Computed values

PET-MAD-S 1.6 (machine-learned potential) run on ZrTa2B [C2/m] finished: highest phonon frequency at q = 0 for the cell used in the calculation = 710.0 cm^-1
r2SCAN+D3(BJ) run on YClBr2 [C2/m], +0.75% biaxial strain in the (001) plane finished: E_strained − E_unstrained = 0.460 meV atom⁻¹, ⟨σ∥⟩ (tension positive) = 0.287 GPa
GLLB-SC run on ZnPbSSe [P3m1] finished: hole effective mass mh* harmonically averaged over directions = 0.935 m_0
r²SCAN run on BaSe2S [P-421m], -3% uniaxial strain along [100] finished: calculated energy gap = 1.15 eV